First-principles data

* Zr2VN (Immm): mBEEF near-Fermi-level density of states (DOS, window half-width ≈ 0.2 eV) 0.904 states/eV per atom, avg. Fermi velocity v_F 2.339 10⁵ m/s
* MgAu2Al (P4/mmm): DFT-LDA ΔE_f -0.5 eV/atom
* Y2Ni2Te (P-6m2): DFT (PBEsol) near-Fermi-level density of states (DOS, window half-width ≈ 0.2 eV) 1.197 states/eV per atom, polycrystalline shear modulus in the Voigt-Reuss-Hill approximation 28.36 GPa, VRH Young's modulus 76.62 GPa, second-order elastic constant C11 119.9 GPa, second-order elastic constant C12 68.77 GPa, second-order elastic constant C13 64.42 GPa
* ScGe2GaSeS4 (Cm): optB86b-vdW (remark: doubtful: it includes the strain energy of another functional's geometry) ΔE_f -0.8 eV/atom
* Sc6Al2O (Fm-3m): HSE06 hybrid DFT bulk modulus B_0 84 GPa
* SnWS4 (Cm): rVV10 (remark: without LO-TO splitting) highest phonon wavenumber at q = 0 (without LO–TO splitting) 371 1/cm
* LaPtAs (I41md), +3% biaxial strain in the (110) plane, other dimensions held: SevenNet-0 (machine-learned potential) lowest ω_opt(Γ) (< 0 if imaginary) 36.21 1/cm
* MgCd2Zn3Te6 (P3m1): r2SCAN+D3(BJ)-ATM average ε_∞ 7.249, direction-averaged n(0) 2.692
* ZrNi5 (Cmmm), +1.6% uniaxial strain along [010]: WC near-Fermi-level density of states (DOS, window half-width ≈ 0.2 eV) 1.043 states/eV per atom
* LaFCl2 (C2/c): SCAN0 calculated bandgap 7.8 eV
* LiZnPO4 (I-4), -0.5% uniaxial strain along [100]: r2SCAN meta-GGA c-axis lattice parameter 7.433 Å, ρ 3.372 g cm⁻³, mean distance to the closest neighbouring atom 1.665 Å, smallest first-neighbour distance of lithium 1.983 Å, longest Li–X distance (X = first-shell neighbor) 1.984 Å, mean strain normal to the load axis 0.166 %
* CaZn3Se4 (P-43m): HSE06 hybrid DFT calculated bandgap 2.4 eV
* P3O4Br (P4/mmm): HSE06 hybrid DFT calculated bandgap 0.4 eV
* Ba2InO3F (P4/nmm): WC atomic volume 17 Å³/atom
* TaNiSi (P-62m): MACE-MPA-0 (machine-learned potential) second-order elastic constant C44 161.9 GPa, ν_H 0.289, polycrystalline P-wave velocity 5.616 km/s, S-wave velocity of the polycrystalline material 3.060 km/s, Debye temperature (elastic) 426.9 K
* BaAlGaSe4 (Ama2), +1.5% uniaxial strain along [001]: DD-RSH-CAM calculated smallest valence-to-conduction band gap at the same k-point 4.093 eV